{"compound": "the gas-phase dissociative electron attachment e⁻ + SiMe3(NHSiMe3) → SiMe2(NHSiMe3)⁻ + CH3", "method": "CCSD(T)//ωB97X-D3(BJ)", "remark": "not checked against measurements", "thermodynamic energy threshold E_thr at 0 K [eV]": 2.84}
{"compound": "two-atom system of uncharged Zr and Cs in free space", "system": "lowest electronic state found, spin-unrestricted", "method": "scalar-relativistic ωB97M-V", "remark": "unlike r2SCAN's", "number of unpaired electrons (nα − nβ) at r = 0.45 Å": 3, "number of unpaired electrons (nα − nβ) at r = 1.4 Å": 3, "number of unpaired electrons (nα − nβ) at r = 1.5 Å": 3, "number of unpaired electrons (nα − nβ) at r = 1.6 Å": 3, "number of unpaired electrons (nα − nβ) at r = 2.6 Å": 3, "number of unpaired electrons (nα − nβ) at r = 2.8 Å": 3}
{"compound": "h-BN", "space_group": "P63/mmc", "system": "Mg on B's site", "method": "r2SCAN+rVV10 with HSE06 band edges", "remark": "this method missed its lab check on levels", "no-phonon line energy for electron trapping by the defect in charge state 0 [eV]": 3.28, "structural relaxation energy after a defect of charge 0 captures an electron [eV]": 0.54, "average phonon energy for electron capture in charge state 0 [meV]": 111, "classical electron capture barrier ΔEb (initial charge 0) [eV]": 3.44, "full width at half maximum of the emission band at 300 K for electron capture at charge 0 [eV]": 0.59}
{"compound": "gas-phase reaction Ti(NEtMe)(OMe)3 → Ti(NHMe)(OMe)3 + C2H4", "method": "transition-state theory on PBE0-D3(BJ)", "remark": "not checked against measurements", "base-10 logarithm of the high-pressure limiting rate constant (in s⁻¹) at 200 °C": -17.0, "base-10 logarithm of the high-pressure limiting rate constant (in s⁻¹) at 300 °C": -11.6, "base-10 logarithm of the high-pressure limiting rate constant (in s⁻¹) at 400 °C": -7.9}
{"compound": "OH-terminated amorphous Al2O3 (7.2 OH nm⁻²)", "system": "C atom (bonded to 2 H, N and C) of intact adsorbed HNEtMe, coverage 0.90 per nm²", "method": "PBEsol ΔSCF on r2SCAN+rVV10 geometries", "remark": "one small patch, and a learned potential made the glass; the surface is metastable, as it has a lower form", "carbon 1s ionisation energy referred to the adsorbate-free surface's vacuum level after calibration against a single measured line [eV]": 291.20}
{"compound": "Fe-doped polar orthorhombic Hf0.5Zr0.5O2 (Pca2₁) with Fe on 6.25% of cation sites and charge-compensating vacancies on 1.56% of O sites", "system": "stress-free, one quasi-random Hf15Zr15Fe2O63 cell, single domain, axis 1 the long one and 3 along the polarization as counted from fluorite", "method": "HSE", "remark": "not checked against measurements", "elastic constant C11 [GPa]": 307, "elastic constant C22 [GPa]": 386, "elastic constant C33 [GPa]": 390, "elastic constant C23 [GPa]": 122, "elastic constant C13 [GPa]": 82, "elastic constant C12 [GPa]": 113}
{"compound": "fluorinated silica glass (SiOF) at 7 at.% F (simulated as Si36F8O68)", "system": "reaction Si-F + HBr → Si-Br + HF of one molecule with one Si-F bond, at one 1.58 Å bond picked as typical, with the attacked Si bonded to F at 1.58, O at 1.60, O at 1.60 and O at 1.63 Å, and the leaving F to 1 Si, at the transition state", "method": "r2SCAN+rVV10", "remark": "the glass is a bond-switching model", "net charge on the attacked Si by Bader partitioning [e]": 3.18, "leaving F Bader charge [e]": -0.79, "Bader charge of the bromine from the molecule [e]": -0.50, "q_Bader(transferred H) [e]": 0.56}
{"compound": "cleavage of chlorine from surface-bound SiH3Cl, with SiH3 and Cl both staying adsorbed, on tetragonal WSi2(112) terminated by silicon", "method": "harmonic transition-state theory on rev-vdW-DF2", "remark": "this method missed its lab check on barriers", "decadic logarithm of the forward rate coefficient in s⁻¹ at 200 °C": 8.7, "decadic logarithm of the forward rate coefficient in s⁻¹ at 300 °C": 9.1, "decadic logarithm of the forward rate coefficient in s⁻¹ at 400 °C": 9.4, "log10 of the reverse rate constant in s⁻¹ at 300 °C, per site at unit coverages": -1.8, "log10 of the probability of reaction per surface impingement from the gas at 300 °C": -3.2}
{"compound": "the asymmetric 27.8° grain boundary (2 -8 7)/(-10 4 1) (Σ13) in CsCl-type IrAl", "method": "r²SCAN", "Vxs/A [Å]": 0.54, "closest Al-Al approach [Å]": 2.58, "minimum Al-Ir distance [Å]": 2.39, "closest Ir-Ir approach [Å]": 2.53}
{"compound": "amorphous WO3 with 4.1 OH per nm² (a model of tungsten's native oxide)", "system": "MoO2Cl2 adsorbed on a full inhibitor layer of bis(dimethylamino)dimethylsilane (bound by SiMe2(NMe2)2 + 2 H* → SiC4H13N* + C2H7N; 2.0 per nm²), less one molecule per cell,, 1.46 nm² cell, gas at 10 Pa", "method": "transition-state theory on HSE06-D3(BJ)//r2SCAN+rVV10", "remark": "not checked against measurements; one patch of a glass that a learned potential made; with estimated vibrations", "log10 of the fractional coverage of physisorbed or chemisorbed intact molecules in equilibrium with the gas at 400 °C, not counting reactions": -3.1}
{"compound": "wurtzite GaN doped with 8.33% Lu on the cation sites", "system": "(0001) film at 0% biaxial strain, one quasi-random Ga44Lu4N48 cell", "method": "DFT-LDA", "remark": "not checked against measurements", "ε⊥^S (static, E ⊥ c)": 10.01, "ε∥(0) for E ∥ c at fixed strain": 11.28}
{"compound": "a-InGaZnO (In:Ga:Zn = 4:2:3)", "system": "In atom (bonded to 6 O; 3.93 Å from the defect) at an O vacancy (charge +2; the missing O was bonded to 2 In, 1 Ga and 1 Zn; nearest metals Zn at 2.0 Å, In at 2.2 Å, Ga at 2.3 Å, In at 2.6 Å and Zn at 3.1 Å)", "method": "r²SCAN", "remark": "such values missed their lab check, which had only other elements; a learned potential made the glass", "C_Q (e²qQ/h) of ¹¹⁵In [MHz]": -180, "electric-field-gradient (EFG) asymmetry η": 0.31}